Calculated properties

- Si vacancy near the interface of SiO2 on 4H-SiC(11-20), in 4H-SiC, d = 5.3 Å from interface 2, site CN = 4 (C): HSE06 (remark: one site in one model; one charge is only metastable; this method missed its lab check) -3/-4 trap level above the valence band edge of 4H-SiC 3.31 eV, depth of the -3/-4 charge transition level below the conduction band edge of 4H-SiC -0.18 eV, defect level (-3/-4) above E<sub>V</sub> of a-SiO<sub>2</sub> 5.44 eV, E<sub>C</sub> − E<sub>t</sub> (-3/-4, a-SiO<sub>2</sub>) 2.03 eV